At the r²SCAN level, a Ga atom (bonded to 5 O; 3.72 Å from the defect) at an O vacancy holding one H (charge +1; as H on metal; the missing O was bonded to 2 Ga and 1 Zn; nearest metals Ga at 1.8 Å, Zn at 2.0 Å, Ga at 2.8 Å, In at 2.9 Å and In at 3.4 Å) in InGaZnO4 in the amorphous state (remark: such values missed their lab check; a learned potential made the glass; includes a lasting rearrangement of the glass) shows a C_Q(⁷¹Ga) of -13.1 MHz and an asymmetry parameter η of the electric field gradient tensor of 0.41.
According to LAK on r2SCAN geometries, a Ga atom (bonded to 4 O; 2.85 Å from the defect) at an O vacancy (charge 0; the missing O was bonded to 3 Ga; nearest metals Ga at 1.5 Å, Ga at 1.7 Å, Ga at 2.0 Å, Ga at 2.8 Å and Ga at 3.1 Å) in Ga2O3 in the amorphous state (remark: such values missed their lab check; a learned potential made the glass) has a C_Q(⁷¹Ga) of 24.2 MHz.
At the HSE06 on r2SCAN geometries level, a Ga atom (bonded to 4 O at 1.82 to 1.85 Å) in amorphous In-Ga-Zn-O (In:Ga:Zn = 1:3:2) (defect-free, quenched sample 5) (remark: such values missed their lab check; a learned potential made the glass) shows a C_Q(⁷¹Ga) of -7.0 MHz.
At the r²SCAN level, a Ga atom (with a share of the trapped electrons; neighbours O at 1.84, 1.95 and 1.95 Å; nearest metal Ga at 2.41 Å; 2.42 Å from the defect) at interstitial H (charge -1; as a hydroxyl; nearest metals Ga at 2.3 Å, Ga at 2.4 Å, Ga at 2.4 Å, Ga at 2.9 Å and Ga at 3.0 Å) in amorphous oxide of Ga and Zn in the atomic ratio 5:1 (remark: such values missed their lab check; a learned potential made the glass; metals trap two of the electrons, and in HSE06 such forms are almost never as stable as charge +1) shows a C_Q(⁷¹Ga) of -24.2 MHz and an asymmetry parameter η of the electric field gradient tensor of 0.86.
At the LAK on r2SCAN geometries level, a Ga atom (bonded to 5 O; to 4 O without the defect; 3.45 Å from the defect) at an O vacancy holding one H (charge +1; as H on metal; the missing O was bonded to 2 In and 1 Zn; nearest metals In at 2.0 Å, Zn at 2.1 Å, In at 2.1 Å, Ga at 3.5 Å and In at 3.5 Å) in amorphous In-Ga-Zn oxide (In:Ga:Zn = 4:2:3) (remark: such values missed their lab check; a learned potential made the glass; the sign means little, as η is near 1) shows a C_Q(⁷¹Ga) of 17.6 MHz.
According to r2SCAN with semicore states, a Ga atom (bonded to 5 O at 1.84 to 2.24 Å) in amorphous In-Ga-Zn-O (In:Ga:Zn = 2:2:1) (defect-free, quenched sample 6) (remark: such values missed their lab check; a learned potential made the glass) has a C_Q(⁷¹Ga) of 17.4 MHz.
At the HSE06 on r2SCAN geometries level, a Ga atom (bonded to 5 O; 3.97 Å from the defect) at an O vacancy holding two H (charge 0; as two H on metals; the missing O was bonded to 4 Ga; nearest metals Ga at 1.6 Å, Ga at 2.1 Å, Ga at 2.3 Å, Ga at 2.3 Å and Ga at 3.2 Å) in amorphous oxide of In and Ga in the atomic ratio 1:2 (remark: such values missed their lab check; a learned potential made the glass) shows a C_Q(⁷¹Ga) of -19.1 MHz.